First-principles data

crystal	space group	system	theory	result	lab value
Li3AsF6	C2/m	-	DFT (r2SCAN)	theoretical band gap 4.2 eV	-
Li5Cu10Al2Si3	C2/m	-	DFT (r2SCAN)	density 5.64 g/cm³; energy above competing phases 26 meV/atom; cohesive energy 3.61 eV/atom; states at Fermi level 0.24 per eV per atom	-
BaCrAs2	Imm2	-	DFT-PBE	magnetic moment 0.0 μB per atom	-
Te2Cl	C2/m	-	HSEsol	theoretical least direct gap 0.93 eV; theoretical band gap with spin-orbit coupling 0.75 eV; density 5.06 g/cm³; energy above competing phases 24 meV/atom	Te2Cl (Pnma): density 5.08 g/cm³ (single crystal, X-ray density, X-ray diffraction)
SrLaFe2O6	P321	-	r²SCAN+U	largest atomic moment 3.88 μB; magnetisation 0.56 T; size of the spin polarisation at Fermi level 100 %; lead of parallel spins over the best other order -36 meV per magnetic atom	-
Li8Ni2Rh5B4	Amm2	-	DFT (r2SCAN)	magnetic moment 0.0 μB per atom	-
CuNbO3	C2/m	temperature: 1200	PET-MAD corrected by r²SCAN, by classical dynamics at 300 K	linear thermal expansion at 300 K in dynamics under a potential corrected by DFT 0.9 10⁻⁶/K	-
cesium tin trichloride	R3m	-	r²SCAN+rVV10	magnetic moment 0.0 μB per atom	-
LiSnMoF6	Cm	-	DFT (r2SCAN)	theoretical band gap 2.6 eV	-
Ni2Te	R-3m	-	DFT (r2SCAN)	volume 18 Å³ per atom	-
Sr3Au3Sb4	I-43d	-	DFT-PBE	volume 28 Å³ per atom	-
SrCo2H6	Fd-3m	-	PBEsol+DMFT at 600 K with a fixed double counting, paramagnetic	paramagnet's gap by DMFT 0.0 eV; mass enhancement by DMFT 1.8; electronic heat capacity coefficient γ by DMFT, per formula unit 17.8 mJ/(mol K²); largest instantaneous local moment along one axis by DMFT 1.35 μB; paramagnet's largest lasting local moment along one axis by DMFT 0.4 μB	-